Calculated properties

We ran DFT-r2SCAN on tetragonal YNbGe (P4/nmm) and found that its electron occupation of the 4d subshell per yttrium atom is 2.0, its mean energy of the filled yttrium 4d states measured from the Fermi level is -1.85 eV, its electron occupation of the 4d subshell per niobium atom is 4.2, its mean energy of the filled niobium 4d states measured from the Fermi level is -1.86 eV, its electron occupation of the 4s subshell per germanium atom is 1.3 and its mean energy of the filled germanium 4s states measured from the Fermi level is -8.73 eV.
When trigonal Li2Ca3Al (P-3m1) is calculated with DFT-r2SCAN, the electron occupation of the 3p subshell per aluminum atom is 3.6 and the mean energy of the filled aluminum 3p states measured from the Fermi level is -1.05 eV.
We ran DFT-r2SCAN on cubic Sc3Cu3Sb4 (I-43d) and found that its electron occupation of the 5p subshell per antimony atom is 3.9 and its occupied Sb 5p band center relative to the valence band maximum is -3.14 eV.
When hexagonal Pt2Ge3 (P63/mmc) is calculated with DFT-r2SCAN, the electron occupation of the 5d subshell per platinum atom is 8.9, the mean energy of the filled platinum 5d states measured from the Fermi level is -4.29 eV, the electron occupation of the 4s subshell per germanium atom is 1.5, the mean energy of the filled germanium 4s states measured from the Fermi level is -8.82 eV, the electron occupation of the 4p subshell per germanium atom is 2.5 and the mean energy of the filled germanium 4p states measured from the Fermi level is -4.31 eV.
When Ca2PdZn3Ga4 (P-4m2) is calculated with DFT-r2SCAN, the electron occupation of the 4d subshell per palladium atom is 9.4, the mean energy of the filled palladium 4d states measured from the Fermi level is -3.34 eV, the electron occupation of the 3d subshell per zinc atom is 9.9, the mean energy of the filled zinc 3d states measured from the Fermi level is -7.63 eV, the electron occupation of the 4s subshell per gallium atom is 1.4 and the mean energy of the filled gallium 4s states measured from the Fermi level is -6.41 eV.
When monoclinic GaAlBi (P21/m) is calculated with DFT-r2SCAN, the electron occupation of the 4s subshell per gallium atom is 1.1, the mean energy of the filled gallium 4s states measured from the Fermi level is -6.46 eV, the electron occupation of the 4p subshell per gallium atom is 2.1, the mean energy of the filled gallium 4p states measured from the Fermi level is -4.00 eV, the electron occupation of the 3p subshell per aluminum atom is 1.9 and the electron occupation of the 6s subshell per bismuth atom is 1.8.
When triclinic C18H14ClN3O3 (P-1) is calculated with r2SCAN+rVV10, the electron occupation of the 2p subshell per nitrogen atom is 3.7, the occupied N 2p band center relative to the valence band maximum is -5.06 eV, the electron occupation of the 3p subshell per chlorine atom is 5.0 and the occupied Cl 3p band center relative to the valence band maximum is -3.63 eV.
When tetragonal TlPbAcBr6 (P42nm) is calculated with r2SCAN+rVV10, the electron occupation of the 6s subshell per thallium atom is 2.0, the occupied Tl 6s band center relative to the valence band maximum is -3.25 eV, the electron occupation of the 6p subshell per thallium atom is 0.8, the electron occupation of the 6s subshell per lead atom is 2.0, the occupied Pb 6s band center relative to the valence band maximum is -6.60 eV and the electron occupation of the 6p subshell per lead atom is 1.3.